Simulation summary

Task: estimate the sX-LDA result for Pb2HgO2Cl2(010) in C2/m, no. 12 (t_film = 3.9 Å).
Answer: computed band gap E_g 3.66 eV

Task: estimate the PET-OMat-S+D3(BJ) (machine-learned potential) result for GaAl3B4CN7 in P1, no. 1 (closely spaced dopants) (remark: doubtful: the cells may differ in a second way, such as a distortion that only some of them made, so their differences needn't come from the stated change).
Answer: pair interaction energy E_int (negative values indicate attraction) -3.748 eV

Q: What does r2SCAN+D3(BJ)-ATM give for F_O (next to 1 Hf and 2 Ti) in HfTi2GeO8 in Immm, no. 71 (1/32 substitution)?
A: The ΔE_sub is -0.42 eV.

Task: estimate the HSE06 result for the (110) surface of Mg2C in Fm-3m (15.3 Å film).
Answer: valence band maximum below the vacuum level 4.32 eV

Q: What does r2SCAN+D3(BJ) give for a neutral Pt vacancy (site 1 of 2) in ZrTa2Pt2Se10 in P3m1 (45-atom cell)?
A: The average DOS within approximately ±0.4 eV of the Fermi level is 0.346 states/eV per atom.

Q: What does r²SCAN give for EuCu2Ge2 in Fmmm?
A: The magnetic moment is 1.35 μ_B/atom.

Task: estimate the HSE06 result for a freestanding sheet of Ag2WSe4.
Answer: valence band maximum below the vacuum level 5.68 eV

Q: What does vdW-DF2 give for Ca2ZrPbO6 in R3, no. 146?
A: The G_VRH is 53.44 GPa, the polycrystalline Young's modulus (Hill) is 138.0 GPa, the elastic stiffness coefficient c11 is 204.6 GPa, the elastic stiffness coefficient c12 is 92.53 GPa, the elastic stiffness coefficient c13 is 67.97 GPa and the elastic stiffness coefficient c33 is 146.1 GPa.

Task: estimate the PBEsol result for Ca2PbBr6 in P-31m, no. 162.
Answer: Θ_D (elastic) 155.7 K

Task: estimate the PBEsol result for Ag2HgGeSe4(100) in I-42m, no. 121 (t_film = 8.8 Å).
Answer: surface energy γ 0.43 J m-2

Q: What does r2SCAN+rVV10 give for Hf2TaS4Se2 in P3m1, no. 156?
A: The a-axis lattice constant is 3.587 Å and the lattice parameter c is 18.02 Å.

Q: What does WC give for neutral Ga_Pt (site 1 of 4) in Ca2Pt7GaP3 in I-4m2, no. 119 (26-atom supercell, referenced to the pure elements) (remark: doubtful: it includes the strain energy of another functional's geometry)?
A: The defect formation energy is 0.96 eV.

Task: estimate the EAM (force field) result for Co4Pt5Cu in Cm, no. 8.
Answer: Θ_D (elastic) 248.4 K

Q: What does vdW-DF3-opt2 give for ScHfGe4 in Amm2 (remark: doubtful: it includes the strain energy of another functional's geometry)?
A: The formation energy from the elements is -0.59 eV atom⁻¹.

Task: estimate the HSE06 result for CsMnBiCl6(11-20) in P312, no. 149 (t_film = 3.4 Å).
Answer: valence band maximum below the vacuum level 7.09 eV

Q: What does HSE06 give for Rb2MnHgCl6(10-10) in R-3, no. 148 (t_film = 8.4 Å) (remark: not the ground state)?
A: The surface energy γ is 0.05 J m-2.

Q: What does HSE06 give for Si_Ge (site 3 of 5) in SnGe11 in P31m, no. 157 (1/66 substitution)?
A: The computed widest band gap in the vicinity of the Fermi level is 0.380 eV and the computed HOMO-LUMO gap is 0.380 eV.

Task: estimate the r²SCAN result for Nb3V3CoRh in R3, no. 146.
Answer: average DOS within approximately ±0.4 eV of the Fermi level 0.970 states/eV per atom, G_VRH 94.59 GPa, polycrystalline Young's modulus (Hill) 247.2 GPa, ΔE_mix vs. Pm-3 Nb6CoRh and Pm-3 V6CoRh 44.70 meV/atom, Poisson's ratio (Hill) 0.307 and longitudinal wave speed c_L in a polycrystal 6.382 km s⁻¹

Task: estimate the SevenNet-l3i5 (machine-learned potential) result for HfTi2CrC4 in C2/m, no. 12.
Answer: formation energy from the elements -0.60 eV atom⁻¹

Q: What does PBEsol give for Hf5CoZn4(110) in P4/mmm, no. 123 (t_film = 4.6 Å)?
A: The average DOS within approximately ±0.2 eV of the Fermi level is 1.097 states/eV per atom.

Task: estimate the HISS+SOC result for RhSbSe4 in C2/m.
Answer: computed lowest direct bandgap 1.251 eV

Task: estimate the r2SCAN+D4+SOC result for BaLaBi(100) in I4/mmm, no. 139 (t_film = 4.9 Å).
Answer: vacuum work function 2.55 eV

Task: estimate the PBEsol result for Cs2LiSb in Cmcm, no. 63.
Answer: computed widest band gap in the vicinity of the Fermi level 0.964 eV and computed HOMO-LUMO gap 0.964 eV

Q: What does vdW-DF3-opt2 give for SrCaMgAsSb(110) in Cmc21, no. 36 (t_film = 8.7 Å)?
A: The CBM depth below vacuum is 2.72 eV.